Zinc at the aluminum position in tetragonal NiCu₂Al (space group P4/mmm) (12.5% Zn) was studied in LDA, where its density of states within about 0.4 eV of the Fermi level equals 0.406 states/eV per atom. Within LDA, hafnium at the titanium position (site 2 of 4) in tetragonal Ti₉NbZn₂ (space group P4/mmm) (1 in 18) is found to have a density of states within about 0.4 eV of the Fermi level of 1.337 states/eV per atom. Silicon at the gallium position (next to 7 Ga, 6 Ni and 1 Sc) in orthorhombic ScNi₅Ga₇ (space group Imm2) (14.3% Si) was studied in LDA (remark: doubtful: the average over energy may be far from the value at the Fermi level itself, and can even change the other way), where its density of states within about 0.4 eV of the Fermi level equals 0.468 states/eV per atom. A neutral arsenic monovacancy (next to 1 As, 2 Co and 1 Fe) in monoclinic FeCoAs₄ (space group P2/m) (24-atom cell) was studied in LDA, where its density of states within about 0.4 eV of the Fermi level equals 0.470 states/eV per atom, its spin polarisation near the Fermi level equals 1.51 %, its net spin moment of the cell equals 1.076 μB and its largest spin moment on one atom equals 0.889 μB. Within GGA-PBEsol, rhombohedral TiVMo₂O₆ (space group R3) (remark: doubtful: it relaxed to a cell whose proportions differ from the given one's by over 8%) is found to have a density of states within about 0.4 eV of the Fermi level of 0.585 states/eV per atom, a spin polarisation near the Fermi level of -14.43 % and a largest spin moment on one atom of 0.886 μB. Within r²SCAN, sulfur at the nitrogen position in hexagonal Ti₃GeN₂ (space group P6₃/mmc) (1 in 16) is found to have a density of states within about 0.4 eV of the Fermi level of 0.456 states/eV per atom. A neutral Co-on-Sc antisite in Sc3Co2In4 (space group P-6) (27-atom cell) was studied in GGA-PBEsol, where its density of states within about 0.4 eV of the Fermi level equals 0.695 states/eV per atom, its spin polarisation near the Fermi level equals -14.15 %, its net spin moment of the cell equals 3.633 μB and its largest spin moment on one atom equals 1.546 μB. Within r2SCAN+rVV10, trigonal BaPdSbO₆ (space group P312) is found to have a density of states within about 0.4 eV of the Fermi level of 0.612 states/eV per atom. monoclinic Ru₃Cu₂Al₅ (space group P2/m) was studied in r2SCAN+rVV10, where its density of states within about 0.4 eV of the Fermi level equals 0.265 states/eV per atom. Gallium at the arsenic position (5-fold site) in tetragonal LaRhCoAs₂ (space group P4/nmm) (12.5% Ga) was studied in HSE06, where its density of states within about 0.4 eV of the Fermi level equals 0.323 states/eV per atom. Within r²SCAN, MgPd2Ga (space group P4/mmm) is found to have a density of states within about 0.4 eV of the Fermi level of 0.377 states/eV per atom. Within r2SCAN+rVV10, N substituting for S (site 4 of 8) in Ta2WSnS8 (space group P1) (1 in 16) is found to have a density of states within about 0.4 eV of the Fermi level of 0.296 states/eV per atom. tetragonal BaCoSi (space group P4/nmm) was studied in r²SCAN, where its density of states within about 0.4 eV of the Fermi level equals 0.577 states/eV per atom, its spin polarisation near the Fermi level equals -9.54 % and its largest spin moment on one atom equals 0.061 μB. Phosphorus at the nitrogen position (site 3 of 3) in hexagonal Nb₂W₅C₂N₅ (space group P6̄m2) (6.67% P) was studied in GGA-PBEsol, where its density of states within about 0.4 eV of the Fermi level equals 0.327 states/eV per atom. Within HSE06, Sc substituting for Zr in Zr2Ir6B (space group P4/mmm) (1 in 8) is found to have a density of states within about 0.4 eV of the Fermi level of 0.277 states/eV per atom. Within HSE06, Pd substituting for Rh in RhCo2 (space group Fd-3m) (1 in 8) is found to have a density of states within about 0.4 eV of the Fermi level of 0.408 states/eV per atom, a spin polarisation near the Fermi level of -46.79 %, a net spin moment of the cell of 37.98 μB and a largest spin moment on one atom of 2.217 μB.